DFT results

Crystal & Space group & Case & Theory & Result \\
\hline
(110) cubic intermetallic MgNbCo$_2$ surface & Fm$\bar{3}$m & 10.6 Å slab & HSE & net magnetic moment μ 0.5 μB/atom \\
tetragonal cadmium arsenide (CdAs$_2$) & I4$_1$22 & Ag$_\text{As}$, substitution level 1/16 & PET-MAD-S 1.6 (machine-learned potential) & substitution energy E$_{sub}$ 1.9 eV \\